{"compound": "P_Ru in a-Ru₅₀Ta₅₀", "system": "mean across local environments, one per site", "method": "PBEsol on r²SCAN geometries", "remark": "not checked against measurements; a learned potential made the glass; only 2 sites gave a value; sites were chosen for an easy hop of the host's atom", "impurity–vacancy binding energy with a neighboring V_Ru (positive values mean attraction) [eV]": 0.13, "Em into a neighbouring V_Ru [eV]": 0.67}